Computed values

| Compound | Case | Functional | Remark | Result |
|---|---|---|---|---|
| reduced-density amorphous InGaZnO4 (ρ = 5.53 g cm⁻³) | O atom (bonded to 2 In and 1 Ga; 2.44 Å from the defect) at interstitial H (charge -1; as H on metal; nearest metals In at 1.8 Å, In at 2.0 Å, In at 3.3 Å, Zn at 3.4 Å and Ga at 3.4 Å) | LAK on r2SCAN geometries | such values missed their lab check; a learned potential made the glass; usually not the lowest form at this charge | ¹⁷O C_Q 5.33 MHz |
| a-SiO2 with a surface OH coverage of 4.1 per nm² | reaction O-[C3H9Si]* + WF6 → O-WF5* + [C3H9Si]F at a full inhibitor layer of (dimethylamino)trimethylsilane (bound by SiMe3(NMe2) + H* → SiC3H9* + C2H7N; 2.8 per nm²), 1.45 nm² supercell, gas pressure 10 Pa | transition-state theory on HSE06-D3(BJ)//r2SCAN+rVV10 | not checked against measurements; one patch of a glass that a learned potential made; the slab has a lower form; with estimated vibrations | log10 of the net rate per site in s⁻¹ at 250 °C, ignoring competing reactions -15.0; log10 of the net rate per site in s⁻¹ at 400 °C, ignoring competing reactions -11.9; log10 of the net rate per site in s⁻¹ at 550 °C, ignoring competing reactions -9.9 |
| uncovered (0001) face of ruthenium | surface Ru atom (bonded to 9 Ru, and to 2 C of the adsorbate; 0.1 Å above the adsorbate-free surface's top heavy atom) beside intact adsorbed C2H4, surface concentration Γ = 0.99 nm⁻² | r2SCAN ΔSCF on r2SCAN+rVV10 geometries | - | ruthenium 3d5/2 electron binding energy below the Fermi level after calibration against a single experimental peak 279.87 eV; E_B(Ru 3d5/2) − E_B(substrate Ru 3d5/2) -0.12 eV; Ru 3d5/2 XPS shift due to initial-state effects, measured from the substrate's own peak -0.13 eV; final-state (screening) contribution to the Ru 3d5/2 binding energy shift from the substrate line 0.01 eV |